ordered Rb0.8K0.2I in Immm, No. 71 | HSE12 | calculated widest DOS gap near the Fermi level EF 5.121 eV | calculated E_gap (HOMO-LUMO) 5.121 eV
IrPtNi4Al6 in P1, No. 1, Hg incorporated on the Al sublattice (Hg_Al) (site 4 of 6), 1 out of 18 | rMS-RPBEl | DOS within ~0.4 eV of EF 0.385 states/eV per atom
Mn3Cu4Ge2 in P-62m, (10-10) surface, 6.0 Å film | DFT (PBEsol) | net magnetic moment μ 1.10 μ_B/atom
Mg2MnNi3 in P63/mmc, No. 194 | PET-OMat-S (machine-learned potential) | lowest ω_opt(Γ) (< 0 if imaginary) 109.0 cm^-1
In5GaP4Sb2 in P3m1, No. 156, neutral In monovacancy (V_In) (site 3 of 5), 36-atom supercell, elemental reference states | vdW-DF (remark: doubtful: it includes the strain energy of another functional's geometry) | E_f -0.17 eV
MgPd2Ga in P63/mmc, No. 194, neutral Mg monovacancy (V_Mg), simulation box of 32 atoms | TM | DOS within ~0.4 eV of EF 0.397 states/eV per atom
ordered Ga0.625Al0.375As0.5Sb0.5 in Cm, No. 8 | DFT (r2SCAN) | calculated widest DOS gap near the Fermi level EF 0.428 eV | calculated E_gap (HOMO-LUMO) 0.428 eV
Cd3ZnS3Se in Amm2, In substituting for Zn, 1 in 4 | DFT (r2SCAN) | calculated widest DOS gap near the Fermi level EF 1.008 eV | calculated E_gap (HOMO-LUMO) 0.000 eV
NbFeS5 in P21/m, No. 11, two-dimensional (2D) nanosheet, 2 monolayers | rVV10 | mean nearest-neighbour distance 2.266 Å | thickness d from the bottommost to the topmost atom 15.45 Å | average interlayer spacing 8.038 Å
Cs2SrZn2S4 in C2/m, (110) surface, 11.8 Å film | HISS | CBM depth below vacuum 1.99 eV
V5Si in Cmmm | HSE12s | calculated band gap 0.00 eV
LaBiO2Te in I4mm, No. 107 | DFT (r2SCAN) | calculated minimum vertical band gap 1.494 eV
ScAuZnIn in F-43m, Cu substituting for Zn, 1 in 8 | HISS | DOS within ~0.4 eV of EF 0.234 states/eV per atom
Au2Pd3Sn2(001) in C2/m, No. 12, film thickness 6.5 Å | hybrid DFT (HSE06) | calculated band gap 0.00 eV
ScIrGa in Pnma, No. 62, Pb incorporated on the Ga sublattice (Pb_Ga), 1 out of 8 | HISS | DOS within ~0.4 eV of EF 0.363 states/eV per atom
VPd3 in P63/mmc | DFT (PBEsol) (remark: without LO-TO splitting) | highest Γ-point phonon frequency 246 cm^-1
BaHg2 in Imma, No. 74, Au incorporated on the Hg sublattice (Au_Hg), 1 out of 16 | DFT (PBEsol) | DOS within ~0.4 eV of EF 0.689 states/eV per atom
TiTaRuCo in Pmmm, No. 47, Mn incorporated on the Co sublattice (Mn_Co), 1 out of 8 | SevenNet-0 (machine-learned potential) | ΔE_sub -0.40 eV
ordered Sn0.25Ge0.75O2 in C2/m, No. 12, neutral O interstitial (O_i), 36-atom supercell, elemental reference states | r2SCAN+D3(BJ)-ATM | E_f 3.27 eV
TaW2Mo, (010) slab, around 11 Å in thickness, indices relative to the ordered structure's axes, outermost Mo exchanged for Ru | MS-PBEl | workfunction 4.51 eV
Mg6CrMnO8 in P4/mmm, No. 123, neutral O interstitial (O_i), simulation box of 32 atoms | HSE12s | total spin moment ms of the cell 16 Bohr magnetons | maximum local spin moment 4.362 Bohr magnetons
stishovite (SiO2), Re incorporated on the Si sublattice (Re_Si), 1 out of 16 | hybrid DFT (HSE06) | ΔE_sub 6.36 eV
CsCuC2 in P42/mmc, No. 131, N incorporated on the C sublattice (N_C), 1 out of 16 | DFT (LDA) (remark: doubtful) | total spin moment ms of the cell 0.002 Bohr magnetons | maximum local spin moment 0.000 Bohr magnetons
wolframite-type InVO4 | PBEsol+DMFT | largest paramagnetic-state d-shell local moment at long times 0.061 Bohr magnetons | max. instantaneous d moment 1.454 Bohr magnetons
NaLuRuH6 in F-43m, No. 216, neutral interstitial He atom (He_i), simulation box of 36 atoms | DFT (PBEsol) | calculated widest DOS gap near the Fermi level EF 2.518 eV | calculated E_gap (HOMO-LUMO) 2.518 eV
Si7GeSn6 in Imm2, Bi substituting for Sn (site 6 of 6), 1 in 12 | MACE-MPA-0 (machine-learned potential) | ΔE_sub 0.78 eV
UPd5Al2 in Fmmm, No. 69 | HISS | maximum local spin moment 1.917 Bohr magnetons
ordered GaSe0.5S0.5 in R3m, No. 160 | PBE0@PBE | calculated band gap 2.73 eV
Hf3SSe2Te3 in R3, No. 146, two-dimensional (2D) nanosheet, 1 layer thick | r2SCAN+D3(BJ) | energy of cleavage 0.33 J m-2
ordered Ba0.8Sr0.2Zn(101) in P4/mmm, No. 123, film thickness 11.6 Å | DFT (r2SCAN) (remark: doubtful) | DOS within ~0.2 eV of EF 0.835 states/eV per atom
BiSb2GaTe6 in P1, No. 1, neutral Te monovacancy (V_Te) (next to 2 Ga), 30-atom supercell, elemental reference states | rVV10 | E_f 0.99 eV
Sr5Ag3 in Fmmm, No. 69, neutral Sr interstitial (Sr_i), simulation box of 32 atoms | r2SCAN+D3(BJ) | DOS within ~0.4 eV of EF 0.707 states/eV per atom